[r²SCAN] Li2AgPb (space group F-43m): root mean square Fermi speed = 1.06 ×10⁶ m/s, coupling weighted logarithmic mean phonon energy = 9.0 meV, coupling weighted root mean square phonon energy = 17 meV, lambda times mean square phonon energy = 140 meV², phonon energy below which half of lambda lies = 7.5 meV, highest phonon energy = 40 meV
[r²SCAN] SrRhGa4 (space group #51): root mean square Fermi speed = 0.68 ×10⁶ m/s, coupling weighted logarithmic mean phonon energy = 11 meV, coupling weighted root mean square phonon energy = 14 meV, lambda times mean square phonon energy = 88 meV², phonon energy below which half of lambda lies = 12 meV, highest phonon energy = 41 meV
[r²SCAN] Y2Au3GaAl4 (space group #115): root mean square Fermi speed = 0.76 ×10⁶ m/s, coupling weighted logarithmic mean phonon energy = 12 meV, coupling weighted root mean square phonon energy = 18 meV, lambda times mean square phonon energy = 140 meV², phonon energy below which half of lambda lies = 12 meV, highest phonon energy = 45 meV
[PBEsol+SOC] Hf4C3N (space group #221): root mean square Fermi speed = 0.78 ×10⁶ m/s, coupling weighted logarithmic mean phonon energy = 37 meV, coupling weighted root mean square phonon energy = 52 meV, lambda times mean square phonon energy = 890 meV², phonon energy below which half of lambda lies = 60 meV, highest phonon energy = 88 meV
[r²SCAN] Mg4Rh7P6 (space group #229): root mean square Fermi speed = 0.32 ×10⁶ m/s, coupling weighted logarithmic mean phonon energy = 22 meV, coupling weighted root mean square phonon energy = 27 meV, lambda times mean square phonon energy = 260 meV², phonon energy below which half of lambda lies = 22 meV, highest phonon energy = 48 meV
[PBEsol+SOC] CsCl-type LuHg (space group Pm-3m): root mean square Fermi speed = 0.60 ×10⁶ m/s, coupling weighted logarithmic mean phonon energy = 7.2 meV, coupling weighted root mean square phonon energy = 8.5 meV, lambda times mean square phonon energy = 34 meV², phonon energy below which half of lambda lies = 6.7 meV, highest phonon energy = 15 meV
[r²SCAN] Cu2As (space group P4/nmm): root mean square Fermi speed = 0.82 ×10⁶ m/s, coupling weighted logarithmic mean phonon energy = 11 meV, coupling weighted root mean square phonon energy = 14 meV, lambda times mean square phonon energy = 85 meV², phonon energy below which half of lambda lies = 12 meV, highest phonon energy = 29 meV
[r²SCAN] tetradymite-type Hf2PTe2 (space group #166): root mean square Fermi speed = 0.70 ×10⁶ m/s, coupling weighted logarithmic mean phonon energy = 13 meV, coupling weighted root mean square phonon energy = 18 meV, lambda times mean square phonon energy = 130 meV², phonon energy below which half of lambda lies = 11 meV, highest phonon energy = 44 meV
[r²SCAN] Tb2Pd2In (space group #127): root mean square Fermi speed = 0.49 ×10⁶ m/s, coupling weighted logarithmic mean phonon energy = 9.4 meV, coupling weighted root mean square phonon energy = 11 meV, lambda times mean square phonon energy = 47 meV², phonon energy below which half of lambda lies = 9.8 meV, highest phonon energy = 20 meV
[r²SCAN] Sc4Ru7Ge6 (space group #229): root mean square Fermi speed = 0.23 ×10⁶ m/s, coupling weighted logarithmic mean phonon energy = 17 meV, coupling weighted root mean square phonon energy = 19 meV, lambda times mean square phonon energy = 130 meV², phonon energy below which half of lambda lies = 17 meV, highest phonon energy = 37 meV
[r²SCAN] La2IrIn8 (space group #123): root mean square Fermi speed = 0.73 ×10⁶ m/s, coupling weighted logarithmic mean phonon energy = 9.8 meV, coupling weighted root mean square phonon energy = 12 meV, lambda times mean square phonon energy = 51 meV², phonon energy below which half of lambda lies = 9.8 meV, highest phonon energy = 22 meV
[r²SCAN] MgTi3N (space group #221): root mean square Fermi speed = 0.32 ×10⁶ m/s, coupling weighted logarithmic mean phonon energy = 24 meV, coupling weighted root mean square phonon energy = 30 meV, lambda times mean square phonon energy = 310 meV², phonon energy below which half of lambda lies = 24 meV, highest phonon energy = 75 meV
[r²SCAN] YPt4Au (space group F-43m): root mean square Fermi speed = 0.66 ×10⁶ m/s, coupling weighted logarithmic mean phonon energy = 6.4 meV, coupling weighted root mean square phonon energy = 9.3 meV, lambda times mean square phonon energy = 49 meV², phonon energy below which half of lambda lies = 5.9 meV, highest phonon energy = 31 meV
[PBEsol+SOC] Ba5Ga5Sn (space group P-6m2): root mean square Fermi speed = 0.47 ×10⁶ m/s, coupling weighted logarithmic mean phonon energy = 7.8 meV, coupling weighted root mean square phonon energy = 9.9 meV, lambda times mean square phonon energy = 48 meV², phonon energy below which half of lambda lies = 7.7 meV, highest phonon energy = 25 meV
[r²SCAN] YRu2Al2B (space group P4/mmm): root mean square Fermi speed = 0.47 ×10⁶ m/s, coupling weighted logarithmic mean phonon energy = 20 meV, coupling weighted root mean square phonon energy = 28 meV, lambda times mean square phonon energy = 300 meV², phonon energy below which half of lambda lies = 16 meV, highest phonon energy = 88 meV
[r²SCAN] Y2CoGa8 (space group #123): root mean square Fermi speed = 0.73 ×10⁶ m/s, coupling weighted logarithmic mean phonon energy = 13 meV, coupling weighted root mean square phonon energy = 16 meV, lambda times mean square phonon energy = 120 meV², phonon energy below which half of lambda lies = 12 meV, highest phonon energy = 32 meV
[PBEsol+SOC] CrB-type HfAl: root mean square Fermi speed = 0.52 ×10⁶ m/s, coupling weighted logarithmic mean phonon energy = 13 meV, coupling weighted root mean square phonon energy = 18 meV, lambda times mean square phonon energy = 140 meV², phonon energy below which half of lambda lies = 12 meV, highest phonon energy = 50 meV
[PBEsol+SOC] orthorhombic Np: root mean square Fermi speed = 0.11 ×10⁶ m/s, coupling weighted logarithmic mean phonon energy = 14 meV, coupling weighted root mean square phonon energy = 15 meV, lambda times mean square phonon energy = 84 meV², phonon energy below which half of lambda lies = 14 meV, highest phonon energy = 25 meV
[r²SCAN] NiAs-type PtBi: root mean square Fermi speed = 1.02 ×10⁶ m/s, coupling weighted logarithmic mean phonon energy = 7.8 meV, coupling weighted root mean square phonon energy = 9.2 meV, lambda times mean square phonon energy = 44 meV², phonon energy below which half of lambda lies = 7.5 meV, highest phonon energy = 21 meV
[r²SCAN] CaNiGe2 (space group #63): root mean square Fermi speed = 0.63 ×10⁶ m/s, coupling weighted logarithmic mean phonon energy = 14 meV, coupling weighted root mean square phonon energy = 17 meV, lambda times mean square phonon energy = 130 meV², phonon energy below which half of lambda lies = 13 meV, highest phonon energy = 34 meV
[PBEsol+SOC] C15 CaPt2: root mean square Fermi speed = 0.39 ×10⁶ m/s, coupling weighted logarithmic mean phonon energy = 12 meV, coupling weighted root mean square phonon energy = 13 meV, lambda times mean square phonon energy = 85 meV², phonon energy below which half of lambda lies = 12 meV, highest phonon energy = 28 meV
[r²SCAN] ScB4 (space group #127): root mean square Fermi speed = 0.58 ×10⁶ m/s, coupling weighted logarithmic mean phonon energy = 27 meV, coupling weighted root mean square phonon energy = 44 meV, lambda times mean square phonon energy = 690 meV², phonon energy below which half of lambda lies = 20 meV, highest phonon energy = 170 meV
[r²SCAN] Ni2AuGe4 (space group #166): root mean square Fermi speed = 0.78 ×10⁶ m/s, coupling weighted logarithmic mean phonon energy = 12 meV, coupling weighted root mean square phonon energy = 16 meV, lambda times mean square phonon energy = 110 meV², phonon energy below which half of lambda lies = 13 meV, highest phonon energy = 32 meV
[r²SCAN] CsCl-type RhBe: root mean square Fermi speed = 0.71 ×10⁶ m/s, coupling weighted logarithmic mean phonon energy = 22 meV, coupling weighted root mean square phonon energy = 29 meV, lambda times mean square phonon energy = 310 meV², phonon energy below which half of lambda lies = 20 meV, highest phonon energy = 57 meV